Calculated properties

| Compound | Space group | Case | Theory | Remark | Result |
|---|---|---|---|---|---|
| hexagonal magnesium nickel boride (MgNi3B2) | No. 181 | r2SCAN-optimized geometry | HSE06 + Boltzmann transport with a constant mean free path | the same calculation in r2SCAN missed its lab check; so anisotropic that a polycrystal's value can lie far from the mean | ordinary weak-field Hall coefficient at 295 K (negative if electron-like) (field along a) 23.9 ×10⁻¹⁰ m³/C; ordinary weak-field Hall coefficient at 295 K (negative if electron-like) (field along c) -8.76 ×10⁻¹⁰ m³/C; ordinary weak-field Hall coefficient at 295 K (negative if electron-like) (averaged over directions) 13.0 ×10⁻¹⁰ m³/C |
| T2-V5SiB2 | - | r2SCAN-optimized geometry | HSE06 + Boltzmann transport with a constant mean free path | the same calculation in r2SCAN missed its lab check | ordinary weak-field Hall coefficient at 295 K (negative if electron-like) (field along a) 4.71 ×10⁻¹⁰ m³/C; ordinary weak-field Hall coefficient at 295 K (negative if electron-like) (field along c) 4.38 ×10⁻¹⁰ m³/C; ordinary weak-field Hall coefficient at 295 K (negative if electron-like) (averaged over directions) 4.60 ×10⁻¹⁰ m³/C |
| orthorhombic intermetallic CaPdIn2 | No. 63 | relaxed using the r2SCAN functional, a the shortest axis and b the longest | r2SCAN with spin–orbit coupling + Boltzmann transport with a constant mean free path | the same calculation in r2SCAN missed its lab check; a component's sign depends on the scattering that is assumed | ordinary weak-field Hall coefficient at 295 K (negative if electron-like) (field along a) -0.774 ×10⁻¹⁰ m³/C; ordinary weak-field Hall coefficient at 295 K (negative if electron-like) (field along b) 3.85 ×10⁻¹⁰ m³/C; ordinary weak-field Hall coefficient at 295 K (negative if electron-like) (field along c) -1.13 ×10⁻¹⁰ m³/C; ordinary weak-field Hall coefficient at 295 K (negative if electron-like) (averaged over directions) 0.647 ×10⁻¹⁰ m³/C |
| Mn5Si3-type Zr5Si3 | P63/mcm | r2SCAN structure | r2SCAN with spin–orbit coupling + Boltzmann transport with a constant relaxation time | the same calculation in r2SCAN missed its lab check on Hall coefficients for a constant mean free path; a component's sign depends on the scattering that is assumed | ordinary weak-field Hall coefficient at 295 K (negative if electron-like) (field along a) 0.288 ×10⁻¹⁰ m³/C; ordinary weak-field Hall coefficient at 295 K (negative if electron-like) (field along c) 11.0 ×10⁻¹⁰ m³/C; ordinary weak-field Hall coefficient at 295 K (negative if electron-like) (averaged over directions) 3.85 ×10⁻¹⁰ m³/C |